Calculated properties

SrSnV2O8 (P-3m1), -4.5% biaxial strain in the (11-20) plane
functional: HSE06 hybrid DFT
calculated band-gap energy: 4.82 eV